Computed values

amorphous SiO2, reaction Si-O + H2 → Si-H + H-O of one molecule with one Si-O bond, lowest found in a search over such bonds by r2SCAN on r2SCAN+rVV10 geometries (remark: barely checked against measurements; a learned potential made the glass; probably about 0.2 eV too low, to judge by coupled cluster on molecules) -> energy of the activated complex relative to the free gas and the bare glass 2.06 eV